First-principles data

PET-OMat-S (machine-learned potential) predicts that trigonal MoW2Ta3 (P3m1, no. 156) has a lowest optical phonon at the zone centre (negative if imaginary) of 121.8 cm⁻¹.
SevenNet-l3i5 (machine-learned potential) predicts that a substitutional K impurity at the Hf site in orthorhombic WHfSi (Pnma, no. 62) (1 in 8) has a substitution energy of 4.80 eV.
rVV10 predicts that rhombohedral Pd3Se4 (R-3m, no. 166) has a density of states within about 0.4 eV of the Fermi level of 0.450 states/eV per atom.
DFT-PBEsol predicts that a film, in (001) orientation, of ZrMg (about 10 Å thick ({100} on the underlying cubic axes)) has a lattice constant a of 3.054 Å, a mean distance to the nearest neighbour of 3.054 Å and a height between the outermost atoms of 6.966 Å.
DFT-PBEsol gives a substitutional O impurity at the S site in cubic cobalt phosphosulfide (P213, no. 198) (1 in 8) a calculated widest gap near the Fermi level of 0.776 eV and a calculated gap between filled and empty levels of 0.776 eV. Experimentally, undoped CoPS (pyrite-type derivative, tetragonal) has a band gap of 0.4 eV (298 K).
vdW-DF predicts that orthorhombic Ir2ZrSi(001) (Cmcm, no. 63) (13.8 Å film) (remark: doubtful: it includes the strain energy of another functional's geometry) has a surface energy of 2.84 J/m2.
DFT-PBEsol predicts that tetragonal NiFeZrSi2 (I-4m2, no. 119) has a volume of 13.3 Å³/atom.
DFT-r2SCAN predicts that tetragonal InNiCu2 (P4/nmm, no. 129) has a lattice constant a of 3.870 Å, a lattice constant c of 7.139 Å, a density of 9.335 g/cm³, a mean distance to the nearest neighbour of 2.610 Å and a mean distance from In to its 12 nearest neighbours of 2.668 Å.